With DFT-PBE, we obtain for O12Si3TiZr2 (space group P2) (remark: doubtful: the cell and its end members may not have kept one structure) a TiSiO4–ZrSiO4 mixing energy (P2 endmembers as reference) of -6.502 meV atom⁻¹.